Calculated properties

According to r²SCAN ΔSCF on HSE06 geometries, a Ga atom (bonded to 1 F at 1.77 Å and 3 N at 1.93 to 1.96 Å; bonded to the added F; 0.8 Å into the GaN from the interface at the Ga face (0001) of GaN) at an O vacancy with added 2 F (charge 0; 0.9 Å into the amorphous SiO2 from the interface at the Ga face (0001) of GaN) in a stack of SiO2 on polar-face GaN (remark: atoms' shifts narrowly missed their lab check; one small model of the interface) has a core-level Ga 2p binding-energy shift (relative to the mean line inside the GaN without the defect) of -0.02 eV. According to r²SCAN+rVV10, a surface Cu atom (bonded to H and 8 Cu; level with the adsorbate-free surface's top heavy atom; one of 3 alike) beside reacted GeH4 (split into GeH3 (on Cu) and H (on Cu)) on bare Cu(100) (coverage 0.99 per nm²) (remark: other products may be lower) has a bond length Cu-H of 1.89 Å, a shortest bond length Cu-Cu of 2.46 Å and a longest bond length Cu-Cu of 2.53 Å. At the PBEsol on r²SCAN+rVV10 geometries level, a free-standing (-111) film of 6 cation layers cut from monoclinic (P21/c) ZrO2 (bare, doped with 1 Sr for Zr and 1 O vacancy per 44 Å² cell, dopants in the second cation layer) (remark: not checked against measurements; includes a move of the O vacancy to the surface) shows a solution energy (taking up rock-salt SrO and giving off monoclinic ZrO2) of 0.634 eV per Sr and a change on doping in the vacuum-level step (face near the dopants minus far face) of -0.58 eV. According to a mean-field microkinetic model on RPBE//rev-vdW-DF2 (worse than guessing on published processes), thermal ALD of iridium films on Ir(100) from the β-diketonate precursor Ir(acac)(CO)2 with N2H4 as the second reactant (doses: 10 Pa for 2 s then 100 Pa for 10 s, with 5 s purges, acac: acetylacetonate) (remark: this model missed its lab check; the model has no sink for the precursor's carbon, so any that stays limits growth; no sign that the precursor is stable) has a highest temperature of the ALD window (scanned from 50 to 400 °C) of 400 °C. According to LDA + Kubo-Greenwood on PBEsol geometries, scandium atoms randomly occupying aluminum lattice sites in ScAl (#221) (6.1 per 100 lattice sites, i.e. 12% of the Al sublattice, ferromagnetic initialization, static lattice, directionally averaged) (remark: relaxed without spin) has a residual resistivity of one spin channel alone (spin parallel to the starting moments) of 290 μΩ cm and a residual resistivity of one spin channel alone (spin antiparallel to the starting moments) of 290 μΩ cm. At the PBEsol on HSE06 geometries level, the boron-manganese pair (BGa–MnGa) in α-gallium nitride (charge +1, spin 3/2, about C1 symmetry, nucleus: Ga with 4 N at 1.93 to 2.00 Å, 3.25 Å from the atom with the most spin) (remark: the isotropic part lacks core polarization) shows an isotropic ⁶⁹Ga hyperfine coupling a of 29.7 MHz and an axial ⁶⁹Ga hyperfine coupling b (A∥ = a + 2b) of 1.97 MHz. According to r2SCAN meta-GGA, substitutional vanadium on the titanium site in TiTaN2 (#141) (ordered phase of the alloy) has a Bader charge of V of 1.51 e, a magnetic moment of V of 1.85 μB, a relaxation volume of 0.3 Å³ and a shortest V-N distance of 2.15 Å. According to RPBE//r²SCAN+rVV10, the etch step CH3F(g) → CH3 (on 1 Au) + F (on 2 Au) (CH3F breaking its C-F bond) on clean Au(111) slab (1.16 nm² supercell) (remark: not checked against measurements) has an adsorption energy before reaction (negative if bound) of 0.16 eV and a reaction energy (from the separated reactants to the product) of 1.42 eV. At the harmonic transition-state theory on RPBE//rev-vdW-DF2 level, Ni(TMEDA)Cl2* + Al(C2H5)2* → Ni(TMEDA)Cl* + Al(C2H5)2Cl* on Al-terminated Ni2Al3(10-11) (tmeda: tetramethylethylenediamine) shows a log10 of the forward rate constant in s⁻¹ (200 °C, per site at unit coverages) of 2.6, a log10 of the forward rate constant in s⁻¹ (300 °C, per site at unit coverages) of 4.2, a log10 of the forward rate constant in s⁻¹ (400 °C, per site at unit coverages) of 5.4 and a log10 of the backward rate constant in s⁻¹ (300 °C, per site at unit coverages) of -2.1. According to r²SCAN ΔSCF, a W atom (bonded to 1 O at 2.05 Å and 10 W at 2.70 to 3.21 Å; bonded to the added O; 4.4 Å into the electrode from the electrode's other outer plane) at interstitial O (3.6 Å into the electrode from the electrode's outer plane) in a stack of amorphous SiO2 between W(110) electrodes with 1.8 more O per nm² (remark: atoms' shifts narrowly missed their lab check; one small model of the interface; the stack has a lower, rebuilt form) has a core-level W 4f binding-energy shift (relative to the same atom without the defect) of 0.25 eV. At the r2SCAN meta-GGA level, an O atom (bonded to 1 In, 1 Ga and 2 Zn; 3.45 Å from the defect) at an O vacancy with one H 4.2 Å away (charge -1; as H on metal; the missing O was bonded to 2 In and 2 Ga; the metals nearest to the vacant site are In at 1.6 Å, Zn at 1.8 Å, Ga at 1.9 Å, Ga at 3.1 Å and Ga at 3.6 Å) in amorphous In-Ga-Zn oxide (In:Ga:Zn = 2:3:1) (remark: not checked against measurements; a learned potential made the glass; it may ionize in a larger cell; metals trap two of the electrons, and in HSE06 such forms are almost never as stable as charge +1; without the cell's charged background, about 0.2 eV higher per unit of positive charge; with the core hole its sign may differ) shows an initial-state O 1s binding-energy shift (relative to its element's mean in the defect-free film) of 0.29 eV and an initial-state O 1s binding-energy shift (relative to the same atom without the defect) of -0.01 eV. According to PBE0-D3(BJ)/SMD//B3LYP-D4 with no outer waters, the aqueous conversion of [Zn(C6H12NO4)(H2O)2]⁺ (distorted octahedral, singlet, ligand bound by 2 alcohol OH, 1 amine N and 1 carboxyl O, protonated at coordinated alcohol O ×2) to [Zn(C6H12NO4)(H2O)]⁺ (trigonal bipyramidal, singlet, ligand bound by 2 alcohol OH, 1 amine N and 1 carboxyl O, protonated at coordinated alcohol O ×2) (balanced by liquid water; ligand, in any protonation state: bicinate) (remark: not checked against measurements) has a standard Gibbs energy change at 25 °C of 9.2 kJ/mol. At the HSE06 on r²SCAN geometries level, an O atom (neighbours Zn at 1.82 Å (which has 3 O), Zn at 1.94 Å (4 O), Zn at 1.94 Å (4 O); 3.07 Å from the defect) at an O vacancy with one H 2.4 Å away (charge 0; as H on metal; the missing O was bonded to 1 Ga and 3 Zn; the metals nearest to the vacant site are Ga at 1.7 Å, Zn at 2.1 Å, Zn at 2.1 Å, Zn at 2.5 Å and Ga at 3.2 Å) in amorphous Ga-Zn mixed oxide with a molar Ga-to-Zn ratio of 1:5 (remark: not checked against measurements; a learned potential made the glass; this form is never the stable one in HSE06) shows an isotropic ¹⁷O hyperfine coupling of -32.5 MHz, a principal ¹⁷O hyperfine value (smallest in size) of -23.4 MHz, a principal ¹⁷O hyperfine value (middle in size) of -23.5 MHz and a principal ¹⁷O hyperfine value (largest in size) of -50.5 MHz. According to HSE06 ΔSCF, an O atom (bonded to 2 Si at 1.61 to 1.62 Å with an angle of 138°; 2.0 Å from the defect's centre; 3.5 Å into the amorphous SiO2 from the interface) at a Si dangling bond (backed by three O) with added F (charge 0; 2.6 Å into the amorphous SiO2 from the interface) in a stack of atomistic model 4 of SiO2 on the (001) surface of silicon (remark: atoms' shifts narrowly missed their lab check; one small model of the interface) has a core-level O 1s binding-energy shift (relative to the same atom without the defect) of 0.32 eV. According to r²SCAN with a full core hole, an O atom (neighbours Zn at 1.81 Å (which has 4 O), Zn at 1.84 Å (4 O), Zn at 1.91 Å (5 O)) in amorphous Ga-Zn mixed oxide with a molar Ga-to-Zn ratio of 2:1 (no defects, quench #2, broadening = 1 eV, energy calibrated to expt. ZnO peak) (remark: not checked against measurements; a learned potential made the glass) has a peak cross-section of the O K-edge absorption (1st of 4 peaks) of 0.76 Mb, a peak cross-section of the O K-edge absorption (2nd of 4 peaks) of 0.72 Mb, a peak cross-section of the O K-edge absorption (3rd of 4 peaks) of 0.67 Mb and a peak cross-section of the O K-edge absorption (4th of 4 peaks) of 0.60 Mb. At the r²SCAN molecular dynamics level, one impact of a neutral 50 eV Ar atom on α-quartz SiO2(0001) (9.7 geminal silanols per nm²) with 9.7 OH per nm² replaced by F (θi = 0°, b = 1.19 Å from F at +1.3 Å and 1.39 Å from Si at 0 Å relative to the top, T_slab = 0 K, depth positive below the host's top atom and negative above) (remark: one trajectory, not a mean) shows a gain in potential energy (at 378.8 fs) of 16.30 eV and a gain in potential energy (at 420.4 fs) of 14.83 eV. At the r2SCAN meta-GGA level, one added atom of tungsten in trinickel silicide (#221) (occupying a Ni site after displacing its Ni atom) shows a Bader charge of W of 0.80 e, a magnetic moment of W of 0.07 μB, a relaxation volume of 25.6 Å³, a shortest W-Ni distance of 2.50 Å and a shortest W-Si distance of 2.62 Å. At the RPBE//rev-vdW-DF2 level, Rh(CH2CHCH2)(CO)2* → Rh(CH2CHCH2)(CO)* + CO* on Rh(111) precovered with 9.9 H atoms/nm² (supercell area of 1.01 nm²) shows an activation barrier from the adsorbed reactant of 0.13 eV, an energy of the transition state relative to the gas-phase reactant of -1.18 eV and an energy of the transition state less that on the clean surface, both relative to the gas of 0.23 eV. At the r2SCAN meta-GGA level, the fluorine-lanthanum pair (FO–LaAl) in α-alumina (in the q = -1 charge state) shows a Bader charge of O (one atom 3.4 Å from the defect's centre) of -1.64 e, a Bader charge of O (one atom 3.6 Å from the defect's centre) of -1.67 e and a Bader charge of O (one atom 4.4 Å from the defect's centre) of -1.66 e. According to r²SCAN+rVV10, the band of the O-H stretch of OH bonded to Ga and In (one mode per cell) at the reacting site before the step O-H* + O-HfCl3* → (O)2HfCl2* + HCl (earlier: HfCl4 binds at O-H and loses Cl as HCl) on InGaZnO4 (amorphous, surface OH: 6.9 nm⁻²) (1.2 nm² surface cell) (remark: such values missed their lab check in r2SCAN+rVV10; one small patch, and a learned potential made the glass) has a harmonic wavenumber of 3784 cm-1, an anharmonic wavenumber (Morse estimate) of 3599 cm-1 and a harmonic wavenumber with D in place of H of 2755 cm-1. According to LC-ωPBE-D3(BJ)/SMD//B3LYP-D4, the aqueous cleavage of the Mo-O bond of MoO2(OH)-OMoO2OH (a cluster model of MoO3) by HF (4 further explicit waters, etchant at 1 mol/L, a path on which the metal first binds the new group) (remark: this method missed its lab check; includes the metal's uptake of water; the metal may hold too few waters; forms with a further bridge, which can be much lower, were left out) has a Gibbs energy of the reactant complex relative to the separated reactants (25 °C) of 14.2 kJ/mol, a Gibbs energy of the first transition state relative to the separated reactants (Mo-F forms and H transfer, 25 °C) of 20.6 kJ/mol, a Gibbs energy of the intermediate relative to the separated reactants (with the bond whole and a new group other than water on the metal, 25 °C) of -27.0 kJ/mol, a Gibbs energy of the second transition state relative to the separated reactants (Mo-O breaks and H transfer, 25 °C) of 27.4 kJ/mol and a Gibbs energy of the product complex relative to the separated reactants (25 °C) of 2.6 kJ/mol. At the HSE06 hybrid DFT level, substitutional nitrogen on the oxygen site (NO) in hafnium oxide (#29) (O site with 3 Hf ligands, mean bond length 2.10 Å, net spin moment 0 μB when the charge is +3 and 1 μB when it is +2) (remark: it has rearranged away from the named sites) shows a transition level above valence band (+3/+2) of 1.61 eV and a transition level below conduction band (+3/+2) of 4.48 eV. According to LAK on r²SCAN geometries, an O atom (bonded to 4 In; 2.62 Å from the defect) at an O vacancy holding one H (charge +1; as H on metal; the missing O was bonded to 4 In; nearest metals In at 2.2 Å, In at 2.3 Å, In at 2.3 Å, In at 2.6 Å and In at 3.9 Å) in non-crystalline In2O3 (remark: such values missed their lab check; a learned potential made the glass) has a quadrupole coupling C_Q of ¹⁷O of -2.35 MHz. In experiments on W (Im-3m), the mean surface energy is 2.9 J/m² (crystal-vapor). At the r²SCAN+rVV10 on rescaled PBEsol geometries level, a tungsten(5 3 3) slab (#229) (unreconstructed (211) vicinal) (remark: not checked against measurements; run without spin, though a magnetic state lies lower) shows a surface energy of 4.18 J/m2. According to PBEsol on rescaled r²SCAN geometries, an extra N atom in amorphous Ta50N32O18 (in one cell, at the highest saddle of the easiest endless path, with nearby atoms Ta 2.01, Ta 2.02, Ta 2.10 Å away, without zero-point energy) (remark: not checked against measurements; a cell of the glass isn't fully settled; the settled glass's own saddles weren't calculated, which makes the barrier unsure; a most stable site has a host atom moved to another place, and a lower one may have been missed; exchange with the host's own atoms wasn't searched, and may be easier; for H in metallic glasses such barriers are mostly above the measured ones; a learned potential made the glass) has an activation energy of diffusion of 2.39 eV. According to LDA on PBEsol geometries, randomly placed Ge atoms on Al sites in Al3Sc (Pm-3m) (12.0 per 100 lattice sites, or 16% of the Al sites) has a density of states at the Fermi level of 0.37 states/(eV atom). At the r²SCAN+rVV10 level, the etch step (*Ge)(*Si)GeF2 + H(g) → (*Si)GeHF2 + *Ge• (H• breaking the Ge-Ge back bond; once the site has reacted with 1 F2) on Si0.5Ge0.5(100)-2×1 with one F saturating the dangling bond of each dimer atom (at a site with one Ge that starts bonded to F at 1.72, F at 1.78, Si at 2.40 and Ge at 2.43 Å, whose 2.43 Å bond breaks, 1.22 nm² cell) (remark: one random arrangement of the alloy) shows a length of the new Ge-H bond in the product of 1.52 Å. At the r²SCAN on r²SCAN+rVV10 geometries level, the reaction Al-O + HF → Al-F + H-O of one molecule with one Al-O bond in glassy MgAl2O4 (one site chosen for a low-lying TS, bond length 1.76 Å, attacked Al neighbors: 4 O, leaving O neighbors: 2 Al + 1 Mg, angles to the bond: 109°, 151°) (remark: not checked against measurements; a learned potential made the glass; other bonds change too; the search is unsure in glasses with a metal) shows an energy of the molecule beside the bond before it reacts (relative to the free gas and the empty glass) of -0.43 eV. According to PBEsol ΔSCF on r²SCAN+rVV10 geometries, a surface F atom (bonded to Zr of the adsorbate; 0.1 Å above the adsorbate-free surface's top heavy atom) beside reacted ZrCl4 (split into Cl3FZr (with F from the slab, on F) and Cl (on Si)) on Si(111), with one F on each top Si atom (coverage 0.87 per nm²) (remark: its lab check passed, but had no case like this; an idealized termination; other products may be lower) has a core-level F 1s binding energy (from the vacuum level of the adsorbate-free surface, calibrated to one measured line) of 691.01 eV. According to HSE06 ΔSCF, an O atom (bonded to 2 Si at 1.60 to 1.63 Å with an angle of 158°; 4.6 Å from the defect's centre; 1.3 Å into the amorphous SiO2 from the interface) at an O vacancy with added F (charge +1; 5.7 Å into the amorphous SiO2 from the interface) in a stack of amorphous SiO2 on amorphous InGaZnO4 (remark: atoms' shifts narrowly missed their lab check; one small model of the interface; includes this model's interface dipole) has a core-level O 1s binding-energy shift (relative to the mean line inside the amorphous InGaZnO4 without the defect) of 1.61 eV. At the HSE06 hybrid DFT level, substitutional nickel on the zinc site (NiZn) in zincblende zinc sulfide (#216) (remark: this method missed its lab check on levels) shows a zero phonon line (hole capture at charge -1) of 2.29 eV, a relaxation energy (hole capture at charge -1) of 0.27 eV, a mean phonon energy (hole capture at charge -1) of 28 meV, a lower bound on the Huang Rhys factor (hole capture at charge -1) of 9.4, a classical barrier to nonradiative capture (hole capture at charge -1) of 3.84 eV and an emission peak if radiative (hole capture at charge -1) of 2.02 eV. According to optB88-vdW//rev-vdW-DF2, the reaction Ti(N(CH3)2)4* + H* → Ti(N(CH3)2)3* + HN(CH3)2* on Si/Ti-terminated C54-TiSi2(131) (axes a < b < c) (remark: the same calculation in rev-vdW-DF2 missed its lab check; only an estimate, as no saddle converged) has an activation barrier from the separately adsorbed reactants of 0.81 eV.